First-principles data

DFT-r2SCAN run on SnO (stannous oxide), isolated sheet, -0.5% uniaxial strain along a shortest lattice vector finished: computed E_gap = 3.4 eV
DFT-PBEsol run on ordered SnS1.75Se0.25 (R3m), +2.4% uniaxial strain along [11-20], other dimensions held finished: computed E_gap = 0.8 eV
HSE06@PBE run on MgI2O6 (P21), +6.75% shear strain between [010] and [001] finished: computed E_gap = 4.8 eV
DFT (LDA) run on VCoSr2O6 (P4/mmm) finished: computed E_gap = 0.0 eV
HSE06@PBE run on AlInO3 (P63/mmc), +2% biaxial strain in the (10-10) plane finished: computed E_gap = 3.6 eV
DFT-HSE06 run on beta-tungsten silicide finished: computed E_gap = 0.5 eV [experimental value: WSi2 (hexagonal, P6222): band gap = 0.4 eV (film, thermal gap from intrinsic region above 800 K, metastable phase, sheet resistivity vs temperature)]
DFT-HSE06 run on Ti2AgYO6 (Pmn21) finished: computed E_gap = 2.9 eV
GW (G0W0@LDA) run on cubic perovskite calcium hafnium oxide (Pm-3m), at 9 GPa finished: computed E_gap = 5.9 eV
DFT-PBEsol run on Li2TaNbO6 (R-3) finished: computed E_gap = 2.7 eV
GW (G0W0@PBE) run on galena (lead sulphide) (Fm-3m) finished: computed E_gap = 0.8 eV [experimental value: band gap = 0.4 eV (galena)]
WC run on CdAlInO4 (R3m) finished: computed E_gap = 1.0 eV
HSE06@PBE run on SnSr2S4 (Ama2), -2.4% biaxial strain in the (010) plane finished: computed E_gap = 3.6 eV
DFT-PBEsol run on MgLiC12 (P6/mmm) finished: computed E_gap = 0.0 eV
DFT-r2SCAN run on ordered Hf0.5Zr0.5O2 (P-4m2) finished: computed E_gap = 4.8 eV
AM05 run on Ga3AlN4 (P-43m), +2% biaxial strain in the (001) plane finished: computed E_gap = 2.1 eV [experimental value: Al0.25Ga0.75N (alloy, amorphous): optical gap = 4.1 eV (film, from transmission cutoff near 300 nm, UV-visible transmission)]
HSE03 run on Sn2GeSiO8 (Cmm2) finished: computed E_gap = 3.1 eV